HF2⁻ attack on a GeH2F-SiH3 cluster representing SiGe with Ge–Si bond rupture in aqueous medium, 3 further explicit waters, etchant at 1 mol/L, associative path
functional: DLPNO-CCSD(T)/CBS//B3LYP-D4 plus ωB97M-V/SMD solvation
remark: this method missed its lab check; in ωB97M-V/SMD it lies below a neighboring minimum, so is no barrier from that side
free energy of TS3 with respect to the isolated reactants at 25 °C for Ge–F bond formation with 2 hydrogen transfers: 160.9 kJ mol⁻¹

ferroelectric orthorhombic hafnium oxide, N(O)–Mg(Hf), charge +2, spin 1/2, on the O site with 3 Hf at a mean 2.10 Å, about C1 symmetry, nucleus: Hf with 6 O at 2.05 to 2.22 Å and 1 N at 2.31 Å, 2.31 Å from the atom with the most spin
functional: HSE06
remark: the electron may be partly the host's own; the isotropic part lacks core polarization
¹⁷⁷Hf principal hyperfine coupling constant (smallest in magnitude): -5.18 MHz
hafnium-177 hyperfine interaction tensor eigenvalue with the middle absolute value: -8.00 MHz
¹⁷⁷Hf principal hyperfine coupling constant (largest in magnitude): -8.96 MHz

an intermediate of the gas-phase ligand exchange MoH(O)2Cl + BH3 → MoH2(O)2 + BH2Cl, singlet, with both the old and the new bonds
functional: ωB97M-V//ωB97X-D3(BJ)
remark: not checked against measurements
enthalpy minus the summed enthalpies of the isolated reactants, all at 298 K: -70.6 kJ mol⁻¹

an O vacancy near the interface of amorphous SiO2 on β-Ga2O3(-201), 2.9 Å into the β-Ga2O3 from interface 1, at a site bonded to 4 Ga
functional: HSE06
remark: one site in one model; this method missed its lab check
isotropic Ga-69 hyperfine coupling constant of the atom with the largest spin density, charge state -1: 3456.4 MHz

amorphous indium-gallium oxide (1:1 In:Ga), O atom (bonded to 3 In and 1 Ga; 3.51 Å from the defect) at an O vacancy holding two H (charge +2; as one H on metal and a hydroxyl; the missing O was bonded to 3 Ga; nearest metals Ga at 1.9 Å, Ga at 2.0 Å, Ga at 2.4 Å, In at 3.3 Å and Ga at 3.3 Å)
functional: r2SCAN
remark: not checked against measurements; a learned potential made the glass; without the cell's charged background, about 0.2 eV higher per unit of positive charge; with the core hole its sign may differ
O 1s binding energy shift without final-state effects, relative to the O average in the defect-free film: 0.04 eV
initial-state O 1s core-level shift (CLS) from the same atom's binding energy in the pristine structure: 0.13 eV

INT2 for W–O cleavage by H3PO4 in the WO3 cluster model WO2(OH)-OWO2OH in aqueous solution, 1 further explicit water, etchant at 1 mol/L, a path on which the metal first binds the new group; at this point: with the bond whole and a new group other than water on the metal
functional: ωB97M-V/SMD//B3LYP-D4
Wiberg bond order between the central W and the leaving O: 0.81
central W atomic charge (IAO): 2.05 e
IAO-derived partial atomic charge on the O being displaced: -0.78 e

α-cristobalite SiO2(101) with 4.9 single silanols per nm², C atom (in a molecule with no bond to the surface; bonded to H and 2 C; one of 5 alike) of intact adsorbed SiPh(OMe)3, coverage 0.61 per nm²
functional: PBEsol ΔSCF on r²SCAN+rVV10 geometries
remark: not checked against measurements
core-level C 1s binding-energy shift (relative to C bonded to H and 2 C in gaseous SiPh(OMe)3, a mean over 5 such atoms): 0.78 eV

germanium-I, Mn(Ge), at the measured lattice, charge -2, spin 5/2, about Td symmetry, nucleus: Ge with 4 Ge at 2.43 to 2.46 Å, 3.99 Å from the atom with the most spin, mean of 12 alike
functional: DD-PBE0 on HSE06 geometries
remark: the isotropic part lacks core polarization
isotropic component of the germanium-73 hyperfine tensor: -3.56 MHz
⁷³Ge dipolar hyperfine constant T (A∥ = a_iso + 2T): -0.14 MHz

scission of surface-bound CH3C(C)(CH2)NH2 into surface-bound CH3C(CH2)NH2 and a carbon adatom on Pt(111)
functional: r²SCAN+rVV10//rev-vdW-DF2
remark: the same calculation in rev-vdW-DF2 missed its lab check
activation energy from the adsorbed reactant: 0.68 eV

amorphous gallium-zinc oxide (5:1 Ga:Zn), O atom (bonded to 3 Ga and 1 Zn at 1.87 to 2.42 Å), defect-free, quenched sample 6
functional: r2SCAN
remark: such values missed their lab check; a learned potential made the glass
C_Q(¹⁷O): 4.75 MHz
EFG asymmetry parameter η: 0.74

SiF4* dissociation to SiF3* + F* over Si-precovered, Si-terminated Mo3Si(110) (14.8 adatoms/nm²), 1.35 nm² cell
functional: optB88-vdW//rev-vdW-DF2
remark: not checked against measurements; the surface itself rearranges; the layer rearranges into a higher form than its reference, and a lower one may exist; an adsorbed state may be short-lived; the layer has a lower arrangement that the search missed
Δ_rE for separately adsorbed species: -0.96 eV

TiO2 in the rutile structure with Ti partially replaced by B and Ta (1 and 1, respectively, in 16 formula units), lowest arrangement found, stress-free, space group P1, the ideal rutile cell's axes a ≤ b
functional: r²SCAN+rVV10
remark: this method missed its lab check; the rutile cell can't hold a distortion that may lower it; the cell is polar, so this may be a frozen ferroelectric's response; undoped rutile TiO2 comes out much too soft
soft-mode frequency along the a axis: 68 cm⁻¹
soft-mode frequency ω_s in the b direction: 75 cm⁻¹
soft-mode frequency along the c axis: 78 cm⁻¹
ratio of the soft-mode dielectric strength to the ionic permittivity along a: 0.37
Δε_soft/ε_ion along b: 0.19
fraction of the c-axis ionic permittivity due to the soft mode: 0.29